Q: What does r²SCANh give for NaLi2Sb [Fm-3m, #225]?
A: The calculated minimum direct energy gap is 2.83 eV, the calculated band gap including spin-orbit coupling is 1.37 eV, the ρ is 3.36 g/cc and the energy above the convex hull of competing phases is -9 meV/atom.

Task: estimate the HSE06 result for AcBr3 [P63/mmc, #194].
Answer: calculated bandgap 3.86 eV

Q: What does PBE give for Ti3Ge [Pm-3n, #223]?
A: The volume per atom is 16.1 Å³/atom.

Task: estimate the HSE06 result for Ti3Fe3CoAl [R3m, #160].
Answer: calculated bandgap 0.64 eV